First-principles data

crystal & symmetry & system & functional & remark & result \\
\hline
Al(NH2)2 + F⁻ channel of DEA to gaseous AlF(NH2)2 & - & - & r²SCAN-D4//ωB97X-D3(BJ) & not checked against measurements & thermochemical threshold Eth(0 K) 3.45 eV \\
the product complex of the gas-phase abstraction InF3 + SiCl3 → InF2 + SiCl3F & - & doublet & ωB97X-D3(BJ) & - & In-F bond length (bond that breaks during the reaction) 2.63 Å; indium-fluorine bond order from Mayer analysis for the bond that the reaction breaks 0.08; Si-F bond distance (bond that forms during the reaction) 1.61 Å; Mayer bond order of the new Si–F bond made by the reaction 1.02 \\
process GeHF3(g) + e⁻ → GeHF2(g) + F⁺(g) + 2e⁻ & - & - & ωB97M-V//ωB97X-D3(BJ) & not checked against measurements & thermochemical threshold Eth(0 K) 22.84 eV \\
bare Mo(110) & - & reaction MoCl5 → MoCl4* + Cl* at a full inhibitor layer of benzotriazole (bound by benzotriazole → C6H5N3*; 2.0 per nm²), less one molecule per cell,, 1.54 nm² cell, gas at 10 Pa & transition-state theory on optB88-vdW//r²SCAN+rVV10 & not checked against measurements; an upper limit; other bonds change too; with estimated vibrations & log10(net TOF / s⁻¹) at 250 °C, without competing reactions 4.1; log10(net TOF / s⁻¹) at 400 °C, without competing reactions 4.1; log10(net TOF / s⁻¹) at 550 °C, without competing reactions 4.0 \\
amorphous Si3N4 with 4.3 NH2 and 4.3 NH per 100 Å² of surface & - & 1-octanethiol adsorbed, 2.33 nm² cell & transition-state theory on ωB97M-V//r²SCAN+rVV10 & not checked against measurements; one patch of a glass that a learned potential made; the slab has a lower form & Arrhenius activation energy of molecular desorption at 250 °C 0.98 eV; log10 of the molecular desorption rate constant in s⁻¹ at 150 °C 7.6; log10 of the molecular desorption rate constant in s⁻¹ at 250 °C 9.8; log10 of the molecular desorption rate constant in s⁻¹ at 350 °C 11.3; log10 of the molecular desorption rate constant in s⁻¹ at 450 °C 12.4 \\
hafnon (hafnium orthosilicate) & - & V_Hf center, net spin 0 μB at charge -2 and 1 μB at charge -3 & DFT-r2SCAN & a lower electronic state was found; one charge is never the lowest (negative U); less sure for a partly filled level; the carrier changes its orbital on the way; one vibration describes it poorly; such barriers missed their lab check, and real ones can be far lower & classical thermal barrier for electron capture from the 1D configuration-coordinate model, starting charge state -2 0.01 eV \\
V_O in a-In-Ga-Zn-O (In:Ga:Zn = 3:2:1) & - & mean over sites & HISS & a learned potential made the glass; leaves out levels buried in the valence band, so may be too shallow; some of its traps are shallow in r2SCAN, and may ionise in a larger cell & occupied KS defect level relative to the CBM, charge state 0 -1.56 eV \\
CF3C(O)CC(O)CF2O(ads) → CF3C(O)CC(O)CFO(ads) + F(ads) on the Cu(111) surface & - & - & harmonic transition-state theory on RPBE//rev-vdW-DF2 & - & log10(kf/s⁻¹) at 200 °C 8.7; log10(kf/s⁻¹) at 300 °C 9.4; log10(kf/s⁻¹) at 400 °C 9.9; log10(k_rev/s⁻¹) at 300 °C, per site at unit coverages 2.8 \\
YIr2Si2 & I4/mmm & - & r²SCAN + Boltzmann transport & this method missed its lab check & ρa(295 K), phonon-limited 25.2 μΩ-cm; ρc(295 K), phonon-limited 11.1 μΩ-cm; average electrical resistivity over crystal directions at 295 K, phonon scattering only 17.7 μΩ-cm \\
zinc blende GaN with B on 4.17% of the cation sites & - & stress-free, one quasi-random Ga46B2N48 cell & r²SCAN+rVV10 & - & effective coordination number of Ga 4.0; mean bond length of gallium atoms 1.941 Å; effective coordination number of B 4.0; mean bond length of boron atoms 1.652 Å; effective coordination number of N 3.8; mean bond length of nitrogen atoms 1.916 Å \\
interstitial H in amorphous In-Ga-Zn-O with an In:Ga:Zn atomic ratio of 2:1:1 & - & charge 0, with H bonded to Zn at 1.69 Å, In at 2.07 Å, and 2.32 Å from the nearest O & DFT-r2SCAN & a learned potential made the glass & Bader charge of H -0.27 e \\
β-carborundum & - & Mg_Si center, charge -2, no free-carrier scattering & HSE06 (partly with r²SCAN force constants) + T-matrix and Boltzmann transport & the same calculation in r2SCAN missed its lab check on dopants that give free carriers; the defect's scattering is probably a little low; may not be converged in the phonon mesh & n_defect for a 10% reduction in κL at room temperature 1.2e+19 cm⁻³; n_defect for a 50% reduction in κL at room temperature 2.9e+20 cm⁻³ \\